Computed values

[r2SCAN] rutile TiO2, Ag_Ti, total magnetic moment 1 μB for q = 0 and 0 μB for q = -1, metastable configuration at q = 0 (remark: the spin is unsure; depends on the cell's size; such values missed their lab check): full width at half maximum of the emission band at 0 K for electron capture at charge 0 = 0.51 eV
[HSE06] monoclinic Ga2O3, N_O, O site surrounded by 3 Ga atoms averaging 1.91 Å away, m_tot(q = +4) = 1 μB, m_tot(q = +3) = 0 μB (remark: it has rearranged away from the named sites; the same atoms are lower as another defect; one charge is never the lowest (negative U); the spin is unsure; such values missed their lab check): full width at half maximum of the emission band at 0 K for electron capture at charge +4 = 0.57 eV
[r2SCAN] 4H-SiC, N_i, spin-polarized, total moment 0 μB at charge state +1 and 1 μB at charge state 0 (remark: such values missed their lab check): full width at half maximum of the emission band at 0 K for electron capture at charge +1 = 0.45 eV
[HSE06] monoclinic HfO2 (P21/c), Ta_i, spin-polarized, total moment 0 μB at charge state +5 and 1 μB at charge state +4 (remark: the same atoms are lower as another defect; an unsure charge correction; such values missed their lab check): full width at half maximum of the emission band at 0 K for electron capture at charge +5 = 0.51 eV
[HISS] zinc-blende GaP, Ru_Ga, spin-polarized, total moment 1 μB at charge state 0 and 2 μB at charge state -1 (remark: the spin is unsure; such values missed their lab check): full width at half maximum of the emission band at 0 K for electron capture at charge 0 = 0.16 eV, 0 K emission peak width (FWHM) for capture of a VBM hole by the -1 charge state = 0.17 eV
[r2SCAN] alpha-Al2O3, Br_O, spin-polarized, total moment 0 μB at charge state +5 and 1 μB at charge state +4 (remark: it has rearranged away from the named sites; one charge is never the lowest (negative U); an unsure charge correction; such values missed their lab check): full width at half maximum of the emission band at 0 K for electron capture at charge +5 = 0.70 eV
[HISS] diamond cubic Si, Sc_Si, spin-polarized, total moment 1 μB at charge state 0 and 0 μB at charge state -1 (remark: such values missed their lab check): full width at half maximum of the emission band at 0 K for electron capture at charge 0 = 0.11 eV, 0 K emission peak width (FWHM) for capture of a VBM hole by the -1 charge state = 0.14 eV
[DD-r²SCAN] InGaZnO4 (P2/m), Pt_Ga, cation-ordered structure, total magnetic moment 1 μB for q = +2 and 0 μB for q = +1 (remark: such values missed their lab check): full width at half maximum of the emission band at 0 K for electron capture at charge +2 = 0.48 eV
[HISS] C (Fd-3m), Ga on C's site, net spin 2 μB at charge +1 and 1 μB at charge 0 (remark: such values missed their lab check): full width at half maximum of the emission band at 0 K for electron capture at charge +1 = 0.38 eV
[HISS] zinc-blende SiGe, Tc_Si, ordered alloy, total magnetic moment 2 μB for q = +1 and 1 μB for q = 0 (remark: such values missed their lab check): full width at half maximum of the emission band at 0 K for electron capture at charge +1 = 0.11 eV, 0 K emission peak width (FWHM) for capture of a VBM hole by the 0 charge state = 0.10 eV
[HSE06] wurtzite GaN (P63mc), Hg on Ga's site, net spin 1 μB at charge 0 and 0 μB at charge -1 (remark: such values missed their lab check): full width at half maximum of the emission band at 0 K for electron capture at charge 0 = 0.35 eV
[HISS] alpha-quartz SiO2 (P3221), Se_O, total magnetic moment 1 μB for q = -1 and 0 μB for q = -2, metastable configuration at q = -1 (remark: one charge is never the lowest (negative U); such values missed their lab check): full width at half maximum of the emission band at 0 K for electron capture at charge -1 = 0.56 eV, 0 K emission peak width (FWHM) for capture of a VBM hole by the -2 charge state = 0.55 eV